DFT results

DFT (PBEsol) predicts that Ti3Pt4 (I4/mmm) (remark: without LO-TO splitting) has a highest Γ-point phonon frequency of 268 cm^-1.
MACE-MPA-0 (machine-learned potential) predicts that trigonal Pd₃InCu₂ (P3̄m1) (remark: without LO-TO splitting) has a highest Γ-point phonon frequency of 221 cm^-1.